Calculated properties

According to LAK on r²SCAN geometries, an In atom (bonded to 5 O; 3.68 Å from the defect) at an O vacancy (charge +2; the missing O was bonded to 1 Ga and 3 Zn; nearest metals Zn at 1.8 Å, Ga at 2.0 Å, Zn at 2.8 Å, Zn at 2.8 Å and In at 3.5 Å) in amorphous InGaZnO4 of low density (5.24 g/cm³) (remark: such values missed their lab check, which had only other elements; a learned potential made the glass; includes a lasting rearrangement of the glass; the sign means little, as η is near 1) has a ¹¹⁵In nuclear quadrupole coupling constant (C_Q) of -130 MHz.